Formula  Symmetry  Case  Theory  Result  expt.
ordered Zn$_{0.5}$Cd$_{0.5}$Te  P-4m2  Bi incorporated on the Cd sublattice (Bi$_\text{Cd}$), 12.5% Bi  DFT-r2SCAN  a 4.469 Å; lattice constant c 6.512 Å; doped-site bond distance d$_{avg}$, averaged over the 4 nearest neighbours 3.057 Å; volumetric strain based on volume per atom 2.300 %  -
Rh$_2$Co$_4$Ni  Imm2  -  DFT-PBE  a 2.594 Å; lattice parameter b 3.590 Å; lattice constant c 18.01 Å; calculated density 9.908 g/cm3; average distance from each atom to its closest neighbor 2.467 Å; shortest interatomic distance 2.414 Å  -
HfNbN$_2$  P-3m1  Bi incorporated on the Nb sublattice (Bi$_\text{Nb}$), 1 in 8  DFT (LDA)  a 3.056 Å; lattice constant c 10.89 Å; doped-site bond distance d$_{avg}$, averaged over the 6 nearest neighbours 2.394 Å; volumetric strain based on volume per atom 3.053 %  -
WCrSi$_4$  C2/m  -  DFT-PBEsol  a 8.278 Å; lattice parameter b 3.141 Å; lattice constant c 6.255 Å; calculated density 7.676 g/cm3; average distance from each atom to its closest neighbor 2.524 Å; average distance d$_{avg}$ from W to the 10 nearest atoms 2.582 Å  -
Ta3WN4  P-6m2  -  DFT-r2SCAN  a 2.929 Å; lattice constant c 11.49 Å  -
PdNiGeSi  -  (100) film, about 8 Å thick (on the ordered crystal's own axes)  DFT-PBE  a 5.708 Å; lattice parameter b 6.028 Å; average distance from each atom to its closest neighbor 2.352 Å; vertical distance between the top and bottom atoms 6.829 Å  -
SrZrO$_3$  Imma  -  DFT-PBEsol  a 5.801 Å; lattice parameter b 8.145 Å; lattice constant c 5.821 Å; calculated density 5.477 g/cm3; average distance from each atom to its closest neighbor 2.170 Å; average distance d$_{avg}$ from Sr to the 5 nearest atoms 2.580 Å  SrZrO3 (Pnma): density 5.48 g/cm³
ordered Ge$_{0.875}$Si$_{0.125}$  R3  As incorporated on the Si sublattice (As$_\text{Si}$), 1 in 4  DFT (LDA)  a 9.692 Å; lattice constant c 5.957 Å; doped-site bond distance d$_{avg}$, averaged over the 4 nearest neighbours 2.503 Å; volumetric strain based on volume per atom 0.888 %  -
Zr2Ag  -  (001) film, about 12 Å thick  DFT-PBEsol  a 3.217 Å; average distance from each atom to its closest neighbor 2.961 Å; vertical distance between the top and bottom atoms 9.679 Å  -
PdCo2  P63/mmc  -  DFT-PBE  a 4.185 Å; lattice constant c 5.074 Å; calculated density 9.677 g/cm3; average distance from each atom to its closest neighbor 2.457 Å; shortest interatomic distance 2.416 Å  -
Ga$_2$Al$_2$Se$_3$S$_3$  P1  Cl incorporated on the S sublattice (Cl$_\text{S}$) (next to 2 Al and 1 Ga), 11.1% Cl  DFT-PBE  a 6.915 Å; lattice parameter b 6.850 Å; lattice constant c 7.277 Å; doped-site bond distance d$_{avg}$, averaged over the 3 nearest neighbours 2.725 Å; volumetric strain based on volume per atom 3.415 %  -
Ga$_2$AlP$_2$Sb  P3m1  -  DFT-PBEsol  a 4.011 Å; lattice constant c 9.841 Å; calculated density 4.241 g/cm3; average distance from each atom to its closest neighbor 2.403 Å; shortest interatomic distance 2.352 Å  -